DFT-r2SCAN run on interstitial H near the a-SiO2/a-InGaZnO4 interface in structure model 2, 0.4 Å inside a-SiO2 from interface 2, coordinated by 1 O (q = +1) or 1 Zn (q = -1) (remark: one site in one model; one charge is only metastable; its depth differs with its charge; the same calculation in HSE06 missed its lab check) finished: (+1/-1) charge transition level above the a-InGaZnO4 VBM = 2.47 eV
DFT-HSE06 run on vacant O site with 2 N occupying 2 adjacent O sites, near the amorphous Al2O3/amorphous InGaZnO4 interface, 0.4 Å into the a-Al2O3 from interface 2 (remark: one site in one model; the defect moves or rebonds away from this site; includes a wider rearrangement of the stack; an unsure charge correction; this method missed its lab check) finished: (+3/+2) charge transition level above the a-InGaZnO4 VBM = 2.40 eV